Calculations on Mg on Ga's site next to Zn on Ga's site in beta-Ga2O3 [C2/m] (in its lowest form at each charge) with HSE06 (remark: the spin is unsure; the supercell may bias an open shell's anisotropy; not checked against measurements) yield a transition level above the valence band top at a hydrostatic volume change of -1.5% (0/-1) of 0.975 eV, a transition level above the valence band top at a hydrostatic volume change of +1.5% (0/-1) of 1.026 eV, a transition level above the valence band top at -2% biaxial strain in the (001) plane (0/-1) of 0.887 eV, a transition level above the valence band top at +2% biaxial strain in the (001) plane (0/-1) of 1.041 eV, a transition level above the valence band top at -1% strain under uniaxial stress along [100] (0/-1) of 0.958 eV and a transition level above the valence band top at +1% strain under uniaxial stress along [100] (0/-1) of 1.042 eV. With r²SCAN, we obtain for a Zn atom (bonded to 5 O; 3.77 Å from the defect) at an O vacancy (charge 0; the missing O was bonded to 3 In; nearest metals In at 1.8 Å, In at 1.9 Å, In at 2.2 Å, Zn at 3.4 Å and Zn at 3.5 Å) in amorphous In-Zn-O with In:Zn = 5:1 (remark: such values missed their lab check; a learned potential made the glass; it may ionize in a larger cell; includes a lasting rearrangement of the glass) a quadrupole coupling C_Q of ⁶⁷Zn of -20.7 MHz and a field-gradient asymmetry η of 0.35. Calculations on a Si dangling bond (backed by two Si and one Ge) with N in place of the Si near the interface of HfO2/SiO2 on Si0.5Ge0.5(001) strained to Si (0.6 Å inside Si₀.₅Ge₀.₅ from interface 1, the top Si₀.₅Ge₀.₅ (001) surface capped by SiO₂) with HISS (remark: one site in one model; not checked against measurements) yield a passivation reaction energy (negative if exothermic) exchanging atoms with N2 molecules and Si (Fermi level at mid-gap of Si0.5Ge0.5) of 0.03 eV. With r2SCAN-D4/SMD//B3LYP-D4, we obtain for Si–N scission in SiCN by F⁻(aq) with NH₄⁺(aq) (cluster model: Si(CH₃)(NH₂)₂-NHSiH₃) (1 M pre-complexed etchant, +3 explicit H2O, associative route) (remark: this method missed its lab check; the change with temperature is unreliable; probably overstates the barrier, as another protonated group would leave first; ωB97M-V's Si-N barriers are far below those from measured etch rates) a log10 of the Eyring rate per bond in s⁻¹ (80 °C, 1 mol/L of preassociated etchant) of 4.4. With ωB97M-V//r2SCAN+rVV10, we obtain for the ligand transfer F* + SnCl2 → Cl* + SnFCl, which hands Cl to a top Hf atom (originally bonded to 5 F and 3 O) on fluorinated monoclinic HfO2(-111), with 18.3 F per nm² (1.31 nm² cell) (remark: not checked against measurements; the product has a lower form; the starting site has a lower form; the surface is metastable, as it has a lower form) a reaction energy (from the separated reactants to the separated products) of 2.38 eV. With optB86b-vdW on r2SCAN geometries, we obtain for Li diffusing by the vacancy mechanism in molybdenum silicide Mo₃Si [Pm3̄n, No. 223] (on the Mo sublattice, in a pair with one Mo vacancy) (remark: not checked against measurements; activation energies built on it missed their lab check) a migration barrier (in all three dimensions) of 2.27 eV and a top of the highest hop in which the guest moves (above the lowest guest-vacancy pair) of 1.16 eV. Calculations on an O atom (neighbours In at 2.15 Å (which has 6 O), In at 2.17 Å (5 O), In at 2.28 Å (6 O), In at 2.37 Å (5 O); 2.5 Å from the defect) at an O vacancy (charge +2; the missing O was bonded to 3 In; nearest metals In at 2.3 Å, In at 2.7 Å, In at 2.8 Å, Zn at 2.9 Å and Zn at 3.0 Å) in amorphous In-Zn oxide (In:Zn = 2:1) (1 eV broadening, energy scale calibrated to ZnO's measured peak) with LAK with a full core hole on r2SCAN geometries (remark: not checked against measurements; a learned potential made the glass; includes a lasting rearrangement of the glass) yield a peak cross-section of the O K-edge absorption (1st of 3 peaks) of 0.89 Mb, a peak cross-section of the O K-edge absorption (2nd of 3 peaks) of 0.63 Mb and a peak cross-section of the O K-edge absorption (3rd of 3 peaks) of 0.78 Mb. Calculations on Al substituted for one Ta atom 0.6 Å beneath the N-terminated (101̄1) surface of ε-TaN with r2SCAN+rVV10 on rescaled rev-vdW-DF2 geometries (remark: the same calculation in rev-vdW-DF2 missed its lab check on pure metals) yield a substitution energy (Al taken from solid Al, Ta returned to solid Ta) of 0.34 eV and a segregation energy (from the like site 3.7 Å deep, negative if this site is favored) of -1.61 eV. With TASK on r2SCAN geometries, we obtain for N-site-doped InN (P63mc, [Se]/([Se]+[N]) = 6.25%, N_Se = 2.0×10²¹ cm⁻³) (periodically repeated neutral dopants, lattice constants fixed at the undoped r2SCAN values, no SOC) (remark: not checked against measurements) a dopant scattering potential for electrons (rms matrix element times cell volume, between states 0.55 Å⁻¹ apart and 1.44 eV from the band edge) of 52 eV Å³. Calculations on a C atom (bonded to 2 H, O and C; one of 2 alike) of intact adsorbed ethylene glycol on clean Cu(111) (1.14 nm⁻² coverage) with PBEsol ΔSCF on r2SCAN+rVV10 geometries (remark: not checked against measurements) yield a core-level C 1s binding-energy shift (relative to C bonded to 2 H, O and C in gaseous glycol, a mean over 2 such atoms, after adding the adsorbate-free surface's work function) of -1.46 eV. Calculations on the elementary step SiBr₂* → SiBr* + Br* on the Si-terminated (101̄2) surface of NbSi₂ at a preadsorbed Si coverage of 15.6 nm⁻² (surface cell area 1.53 nm²) with r2SCAN+rVV10//rev-vdW-DF2 (remark: the same calculation in rev-vdW-DF2 missed its lab check on clean surfaces' barriers; the surface itself rearranges; the layer rearranges into a lower form than its reference; an adsorbed state may be short-lived; the layer has a lower arrangement that the search missed; the layer is metastable) yield a reverse activation barrier from the separately adsorbed products of 0.91 eV. With r²SCAN, we obtain for the Pᵢ defect in hafnium nitride HfN [Fm3̄m, No. 225] (lowest-energy site, kick-out configuration with P on the N site, P coordinated by 1 N, host N displaced from lattice sites) a Bader charge of P of -0.90 e and a Bader volume of P of 14.9 Å³.